Calculated properties

## CrRhO3 (R3c)
r2SCAN+rVV10 results
density: 6.71 g/cm³
cohesive energy: 5.33 eV/atom

## Cs3Co2O5 (C2/m)
r2SCAN+U results
density: 4.77 g/cm³
energy above competing phases: 23 meV/atom

## LaCuSb2 (P4/nmm)
r2SCAN+rVV10 results
formation energy: -0.84 eV/atom

## Ca<sub>2</sub>AgBi (P2<sub>1</sub>/m, No. 11)
r2SCAN+rVV10 results
formation energy: -0.70 eV/atom

## ordered K<sub>0.5</sub>Li<sub>0.5</sub>F (C2/c, No. 15)
r2SCAN results
volume: 14.1 Å³/atom

## Hf<sub>2</sub>Zr<sub>2</sub>Ag<sub>5</sub> (I4/mmm, No. 139), no spin
r2SCAN results
shear modulus: 43 GPa
Young's modulus: 113 GPa

## GdAuIn (P-62m, No. 189)
r2SCAN results
shear modulus: 41 GPa
Young's modulus: 106 GPa

## TiGeBr<sub>6</sub> (R-3, No. 148)
HSE06+D3 results
calculated band gap: 1.50 eV